Computed values

- yttrium tantalate (YTaO₄) (space group P4̄m2): MS2 hole effective mass mh* harmonically averaged over directions 1.358 m₀
- Sc2O2Se (space group I4/mmm): LDA (VWN) hole effective mass mh* harmonically averaged over directions 0.494 m₀